Formula; Space group; System; Method; Remark; Electron affinity [eV]; lab value
rhombohedral ordered Ga0.5Al0.5As0.5Sb0.5(11-20) slab; R3m, #160; 6.3 Å thick film; HSE06 hybrid DFT; -; 4.72; -
Sn3Se2S4; -; two-dimensional structure; DFT-LDA; -; 5.55; -
ordered InTe0.5Se0.5; -; two-dimensional structure; r2SCAN+D4; doubtful; 4.07; -
In3GaP2As2; Cm; (010) surface, 4.2 Å film; DFT (PBEsol); -; 3.66; -
ZnTe; -; (10-10) film, about 7 Å thick, with S for the outermost Te; HSE06@PBE; -; 3.65; -
Al2O3; R3m; (11-20) surface, 7.5 Å film; SCAN; -; 3.07; Al2O3 (amorphous): electron affinity 3 eV
rhombohedral CsSbF6(11-20) slab; R-3, #148; 7.6 Å thick film; r2SCAN+D3(BJ); -; 3.64; -
2H-SnS2; -; two-dimensional structure, 2 layers thick; DFT-LDA; -; 5.44; SnS2 (P-3m1): electron affinity 4.24 eV
trigonal In3NP2(11-20) slab; P3m1, #156; 5.9 Å thick film; r2SCAN+D4; -; 4.42; -
trigonal GeSi2(11-20) slab; P-3m1, #164; film thickness: 3.9 Å, termination: H; DFT-LDA; -; 3.07; -
PbSnS2; R-3m; (11-20) surface, 8.4 Å film; SCAN; -; 3.41; -
orthorhombic ordered Hf0.5Ti0.5O2(010) slab; P21212, #18; 10.2 Å thick film; HSEsol; -; 3.43; -